DFT results

| compound | symmetry | functional | remark | result |
|---|---|---|---|---|
| Nb8O48Sb8SnTi7 | P1 | r2SCANh | - | calculated Eg^SOC 3.32 eV; mass per unit volume 5.51 g/cm3; energy relative to competing phases 10 meV atom⁻¹ |
| Al8In3Sb12Sc | P1 | HSEsol | - | calculated Eg^SOC 1.45 eV; mass per unit volume 4.70 g/cm3; energy relative to competing phases 61 meV atom⁻¹ |
| Ga8O48Se16SnSr3 | P1 | DFT-HSE06 | - | calculated Eg^SOC 5.04 eV; mass per unit volume 4.64 g/cm3; energy relative to competing phases 21 meV atom⁻¹ |
| Cs8Ge7Se32SiSm8 | P1 | HSEsol | 4f levels left out | calculated Eg^SOC 2.47 eV |
| Cu24SSe31Ta8 | R3m | r2SCANh | - | calculated Eg^SOC 2.37 eV; mass per unit volume 6.16 g/cm3; energy relative to competing phases -1 meV atom⁻¹ |
| NaBa16Cu15O24 | Cm | r2SCANh | - | calculated Eg^SOC 3.03 eV; mass per unit volume 4.99 g/cm3; energy relative to competing phases 36 meV atom⁻¹ |
| Bi16Nb15O64Ta | P1 | DFT-HSE06 | - | calculated Eg^SOC 3.59 eV |
| Zn16Be16OTe31 | Imm2 | HSEsol | - | calculated Eg^SOC 2.15 eV; mass per unit volume 5.40 g/cm3; energy relative to competing phases 77 meV atom⁻¹ |
| Ba8O48Sr8ThTi15 | Imm2 | r2SCANh | - | calculated Eg^SOC 3.13 eV; mass per unit volume 5.72 g/cm3; energy relative to competing phases 41 meV atom⁻¹ |
| As4Be8CP12Si7 | P1 | DFT-HSE06 | - | calculated Eg^SOC 1.61 eV; mass per unit volume 2.99 g/cm3; energy relative to competing phases 87 meV atom⁻¹ |
| AsBi11O48Sc12 | C2 | r2SCANh | - | calculated Eg^SOC 2.49 eV; mass per unit volume 6.91 g/cm3 |
| GaB15As8P8 | C2 | r2SCANh | - | calculated Eg^SOC 1.58 eV; mass per unit volume 4.29 g/cm3; energy relative to competing phases 78 meV atom⁻¹ |
| Bi6LaO36Y17 | P1 | r2SCANh | - | calculated Eg^SOC 3.37 eV; mass per unit volume 6.18 g/cm3; energy relative to competing phases 103 meV atom⁻¹ |
| PZT 80/20 (Pb5Zr4TiO15) | Cm | DFT-HSE06 | - | calculated Eg^SOC 3.75 eV |
| Ga15Mo8O48Tl | Fmm2 | DFT-r2SCAN | - | calculated Eg^SOC 1.03 eV |
| Ga3InN20O56 | I-4 | HSE06+D3 | - | calculated Eg^SOC 3.81 eV; mass per unit volume 2.35 g/cm3; energy relative to competing phases 1 meV atom⁻¹ |
| BiLi8Mg48O64Sc7 | I4/mmm | DFT-HSE06 | - | calculated Eg^SOC 4.36 eV |
| F40Mg7Sb8Sn | P1 | DFT-HSE06 | - | calculated Eg^SOC 5.10 eV |
| AgAl2CuMg28O32 | Cmmm | r2SCANh | - | calculated Eg^SOC 2.23 eV; mass per unit volume 3.94 g/cm3; energy relative to competing phases 71 meV atom⁻¹ |
| Mg8Al8AsO8N7 | P1 | DFT-HSE06 | - | calculated Eg^SOC 3.34 eV; mass per unit volume 3.16 g/cm3; energy relative to competing phases 152 meV atom⁻¹ |
| Al72SbO72N23 | P3m1 | DFT-HSE06 | - | calculated Eg^SOC 2.97 eV |
| CaCd11S16Zn4 | I-42m | r2SCANh | - | calculated Eg^SOC 2.44 eV; mass per unit volume 4.42 g/cm3; energy relative to competing phases 40 meV atom⁻¹ |
| Ag8Cd15Ga8GeS32 | P1 | r2SCANh | - | calculated Eg^SOC 1.71 eV; mass per unit volume 4.65 g/cm3; energy relative to competing phases 17 meV atom⁻¹ |
| CaCd15Hg16O32 | C2/m | r2SCANh | - | calculated Eg^SOC 1.91 eV; mass per unit volume 8.75 g/cm3; energy relative to competing phases 0 meV atom⁻¹ |
| Ag24P7SbSe32 | Cm | r2SCANh | - | calculated Eg^SOC 1.33 eV; mass per unit volume 5.69 g/cm3; energy relative to competing phases 1 meV atom⁻¹ |
| Al15BiMg24N32 | P1 | r2SCANh | - | calculated Eg^SOC 2.34 eV; mass per unit volume 3.45 g/cm3; energy relative to competing phases 155 meV atom⁻¹ |
| As8Ge15P24TiZn16 | P1 | r2SCANh | - | calculated Eg^SOC 1.37 eV; mass per unit volume 4.46 g/cm3; energy relative to competing phases 26 meV atom⁻¹ |
| Ag3CuIr4(SO4)8 | C2/m | DFT-HSE06 | - | calculated Eg^SOC 3.13 eV; mass per unit volume 5.02 g/cm3; energy relative to competing phases 23 meV atom⁻¹ |
| Ag16Si7CS24 | P1 | r2SCANh | - | calculated Eg^SOC 2.41 eV; mass per unit volume 4.42 g/cm3; energy relative to competing phases 41 meV atom⁻¹ |
| Mg16Sn8Ge8AsP31 | P1 | r2SCANh | - | calculated Eg^SOC 2.33 eV; mass per unit volume 3.27 g/cm3; energy relative to competing phases 7 meV atom⁻¹ |
| Mn24Si8O32BrF15 | P1 | r2SCAN+U | - | calculated Eg^SOC 2.98 eV |
| Ag24P7Se32Ta | Cm | r2SCANh | - | calculated Eg^SOC 1.50 eV; mass per unit volume 5.76 g/cm3; energy relative to competing phases 9 meV atom⁻¹ |